calcium titanium chloride CaTiCl$_{5}$ (space group C2/c), +1.5% uniaxial strain along [001], other dimensions held | PET-OMat-S (machine-learned potential) | E$_{strain}$ 1.153 meV per atom | axial stress under uniaxial loading (tensile positive) 0.873 GPa